First-principles data

## bcc W
PBEsol results
density of states N(E) averaged over approximately E_F ± 0.2 eV: 0.460 states/eV per atom
Fermi-surface average of v_F: 8.226 10⁵ m/s
modulus of rigidity (Hill average): 158.5 GPa
modulus of elasticity (Hill average): 408.8 GPa
c11: 547.5 GPa
c12: 212.3 GPa
observed: shear modulus 161 GPa (polycrystal, 293 K), Young's modulus 410 GPa (bcc, 293 K), C11 500 GPa (single crystal, 298 K), C12 204.5 GPa (single crystal, 300 K, adiabatic)

## InScN2 (space group No. 123)
SevenNet-0 (machine-learned potential) results
bulk modulus: 185 GPa

## AlTaTiC (space group No. 164), ordered, space group P-3m1, 17% unlike pairs
PBE results
remark: doubtful: it includes the strain energy of another functional's geometry
E_form: -0.7 eV atom⁻¹

## Ga3P2As (space group No. 156)
PBE+D3(BJ) results
remark: doubtful
electron effective mass: 0.10 m₀